Simulation summary

According to GW (G₀W₀@r2SCAN), indium aluminum arsenide (In3Al2As5) (#160) (+3% uniaxial strain along [0001]) has a computed energy band gap of 0.8 eV.
At the HSE03 level, hafnium platinum germanide (HfPt2Ge3) (#6) shows a computed energy band gap of 0.0 eV.